Simulation summary

Task: estimate the r2SCAN with HSE06 band edges result for a missing Bi atom in In5Bi3S12 (C2/m) (4i site at (0.45, 0, 0.29), under the growth conditions most favorable for the defect) (remark: further charges may be stable).
Answer: formation energy (EF = Eg/2) 1.02 eV

Task: estimate the r2SCAN+rVV10 result for a disordered solid solution of HgSTe (Te content 50%) (P3_221).
Answer: formation enthalpy -0.2 eV/atom

Task: estimate the DD-RSH-CAM result for a missing Se atom in ordered CuAlSe0.5S1.5 (C2).
Answer: transition level (2+/0) above Ev 1.07 eV, transition level (2+/0) below Ec 2.54 eV, acceptor level (0/1-) above Ev 2.44 eV, acceptor level (0/1-) below Ec 1.16 eV, double acceptor level (1-/2-) above Ev 3.11 eV and double acceptor level (1-/2-) below Ec 0.50 eV

Task: estimate the HSE06 hybrid DFT result for a complex of Ca substituting for Hf and Sc substituting for Hf in m-hafnium oxide (remark: the host may rearrange around Ca_Hf–Sc_Hf(-1)).
Answer: metastable double acceptor level (1-/2-) above Ev 1.87 eV and metastable double acceptor level (1-/2-) below Ec 3.81 eV

Task: estimate the r2SCAN with HSE06 band edges result for interstitial O in Ca2Ge7O16 (P-4b2) (defect formation energy minimized over growth conditions).
Answer: formation energy (EF = Eg/2) 2.87 eV

Task: estimate the r2SCAN meta-GGA result for a disordered solid solution of Ti2Al0.25In0.75C (P6_3/mmc).
Answer: average Ti–Al nearest-neighbor distance 2.97 Å, average Ti–In nearest-neighbor distance 3.00 Å, mean nearest-neighbour Al–Al distance 3.04 Å, average Al–In nearest-neighbor distance 3.10 Å and mean nearest-neighbour In–In distance 3.13 Å

Q: What does HSE06 hybrid DFT give for Br substituting for Se in ScSiSe3 (R-3)?
A: The donor level (1+/0) above Ev is 1.92 eV and the donor level (1+/0) below Ec is 0.11 eV.

Task: estimate the r2SCAN+U result for a V2SiO5(011) slab (Fddd) (terminated by half a layer of V, with O beneath).
Answer: perpendicular relaxation of the outermost vanadium atoms away from the slab's central plane -0.62 Å

Task: estimate the r2SCAN+rVV10 result for a HgCu2GeTe2Se2(001) slab (C2) (terminated by half a layer of Hg, with Te beneath).
Answer: surface formation energy 0.5 J/m^2

Q: What does HSE06 hybrid DFT give for Li on Ga's site next to interstitial Li in wurtzite GaN (P63mc)?
A: The pairing energy for Fermi energy at the valence band edge (positive = bound) is 0.76 eV, the pairing energy for Fermi energy at mid-gap (positive = bound) is 1.76 eV, the pairing energy for Fermi energy at the conduction band edge (positive = bound) is 1.76 eV and the pairing energy for neutral defects (positive = bound) is 3.78 eV.

Task: estimate the r2SCAN+U result for a samarium ferroborate(11-23) slab (R32) (terminated by O (out of BO), with half a layer of B, Sm, half a layer of O, O, O, half a layer of Fe, BO, 2 O, half a layer of O and Fe beneath and, on the other side, terminated by half a layer of O, with half a layer of Fe, B, 2 O, half a layer of O, O, half a layer of B, Fe, 2 O, 2 O, B (out of BO) and 2 Fe beneath).
Answer: average surface energy 1.03 J/m^2, position of filled surface states above the valence band edge 0.61 eV, unoccupied surface-state position below the conduction band edge 0.48 eV and half the trace of the mean surface stress tensor (tensile positive) 1.0 N/m

Task: estimate the r2SCAN+rVV10 result for a Ba2SiSe4(011) slab (P2_1/m) (Ba-terminated, with 2 Se beneath).
Answer: computed surface bandgap Eg 2.76 eV

Task: estimate the r2SCAN meta-GGA result for a calcite-type scandium borate(10-17) slab (terminated by half a layer of ScO2, with BO beneath).
Answer: position of filled surface states above the valence band edge 0.79 eV, unoccupied surface-state position below the conduction band edge 0.72 eV and directionally averaged tensile surface stress -0.9 N/m

Q: What does r2SCAN meta-GGA give for a Ga2V5C3(0001) slab (R-3m) (Ga-terminated, with V, C and V beneath and, on the other side, V-terminated, with C beneath)?
A: The average surface energy is 2.40 J/m^2 and the half the trace of the mean surface stress tensor (tensile positive) is 0.6 N/m.

Q: What does HSE06 hybrid DFT give for an alpha-lithium aluminum hexahydride(21-34) slab (Li2H3-terminated, with Li2Al2H6 beneath, from the bulk band edges)?
A: The E_vac − E_CBM is 1.0 eV.

Q: What does r2SCAN+rVV10 give for a TaAg3Te4(110) slab (P-43m) (terminated by half a layer of Ag2Te2, with AgTaTe2 beneath, from the bulk band edges)?
A: The ionization energy is 4.6 eV.

Task: estimate the HSE06 hybrid DFT result for Hf on In's site next to a vacancy of Ga in InGaZnO4 (P2/m) (an ordered alloy) (remark: Hf_In–v_Ga can rearrange into a lower defect; v_Ga can rearrange into a lower defect).
Answer: pairing energy for Hf_In (q = +1) + v_Ga (q = -3) → (Hf_In-v_Ga) (q = -2) (positive = bound) 1.11 eV

Task: estimate the HSE06 hybrid DFT result for a missing B atom in magnesium orthoborate (Pnnm).
Answer: double donor level (2+/1+) above Ev 0.12 eV, double donor level (2+/1+) below Ec 7.15 eV, transition level (1+/1-) above Ev 2.67 eV, transition level (1+/1-) below Ec 4.59 eV, double acceptor level (1-/2-) above Ev 3.58 eV and double acceptor level (1-/2-) below Ec 3.68 eV

Task: estimate the r2SCAN meta-GGA result for a PtCo(001) slab (Pmma) (Pt-terminated, with Co beneath).
Answer: atom-projected moment m of the Pt atoms closest to the surface 0.42 μB and atom-projected moment m of the Co atoms closest to the surface 2.25 μB

Q: What does r2SCAN+rVV10 give for an AsTe(111) slab (Fm-3m) (terminated by half a layer of As, with Te beneath)?
A: The perpendicular relaxation of the outermost arsenic atoms away from the slab's central plane is -0.28 Å.

Q: What does r2SCAN+rVV10 give for PdTa2S6 (C2/m)?
A: The DOS at the Fermi level (SOC included) is 0.07 per eV per atom.

Q: What does r2SCAN meta-GGA give for the (11-1) surface of Fe3Ga4 (C2/m) (ending in Fe over FeGa)?
A: The workfunction is 4.1 eV.

Q: What does r2SCAN with HSE06 band edges give for V on Tc's site in scheelite-type KTcO4 (I41/a)?
A: The unpaired electron number in the q = +1 state is 1, the unpaired electron number in the q = 0 state is 0.00, the unpaired electron number in the q = -1 state is 1 and the unpaired electron number in the q = -2 state is 0.00.

Q: What does r2SCAN+rVV10 give for a La5P4Se(011) slab (Immm) (terminated by half a layer of Se, with La beneath)?
A: The surface formation energy is 1.1 J/m^2.

Q: What does r2SCAN+rVV10 give for RhGaF6 (C2/m)?
A: The layer exfoliation energy is 19.3 meV/Å^2, the exfoliation energy per atom is 56 meV atom⁻¹, the ionisation energy of the monolayer is 7.87 eV and the electron affinity of the monolayer is 5.60 eV.

Task: estimate the r2SCAN meta-GGA result for a random alloy of PdSi0.5Sn0.5 (Pnma).
Answer: mixing energy per atom (ΔE_mix) 49.4 meV atom⁻¹, symmetric Margules parameter W 0.395 eV per shared site, density 8.67 g/cm^3 and deviation from Vegard's law, (V − V_Vegard)/V_Vegard 1.2 %

Task: estimate the r2SCAN meta-GGA result for a SnMgF4(1-10) slab (P-1) (terminated by half a layer of Sn2F2, with F beneath).
Answer: surface formation energy 0.3 J/m^2

Q: What does r2SCAN with HSE06 band edges give for interstitial Ge in HfGeO4 (I41/a) (remark: further charges may be stable)?
A: The zero-phonon line energy E_ZPL for capture of a hole by the defect with charge 0 is 3.89 eV, the reorganization energy for hole capture by the q = 0 defect is 1.61 eV, the mean energy of the phonons coupled to hole capture by a centre of charge 0 is 47 meV, the lower bound on the Huang–Rhys factor S for hole capture in charge state 0 is 34.4, the ΔEb (classical, nonradiative hole capture, q = 0) is 0.81 eV and the luminescence peak if a centre of charge 0 captures a hole radiatively is 2.28 eV.

Q: What does r2SCAN with HSE06 band edges give for a missing O atom in aluminum vanadate (C2/m) (4i site at (0.14, 0, 0.01), under the growth conditions most favorable for the defect) (remark: further charges may be stable)?
A: The formation energy E_f of the defect with charge +2 for a Fermi level at the top of the valence band is -3.83 eV and the formation energy E_f of the defect with charge +1 for a Fermi level at the top of the valence band is -1.38 eV.

Q: What does HSE06 hybrid DFT give for the (101) surface of Ba3Ti2S7 (I4/mmm) (ending in half a plane of Ba over S, from the bulk band edges)?
A: The ionization energy is 4.6 eV.

Task: estimate the r2SCAN+rVV10 with HSE06 band edges result for F substituting for S in SnCdAg2SeS3 (Cm) (2a position (0.86, 0, 0.72), optimal growth conditions for forming this defect).
Answer: formation energy (EF = Eg/2) 1.04 eV

Task: estimate the r2SCAN with HSE06 band edges result for a missing O atom in TaLiO2 (P6_3/mmc) (defect formation energy minimized over growth conditions).
Answer: formation energy E_f of the defect with charge 0 for a Fermi level at the top of the valence band 1.30 eV, formation energy E_f of the defect with charge -1 for a Fermi level at the top of the valence band 3.28 eV and formation energy E_f of the defect with charge -2 for a Fermi level at the top of the valence band 5.74 eV